Calculated properties

1. Sn4S5Se3 (space group No. 160): rVV10 ΔEf -0.40 eV atom⁻¹
2. Bi2Sb2S3TeSe2 (space group No. 8): LDA ΔEf -0.25 eV atom⁻¹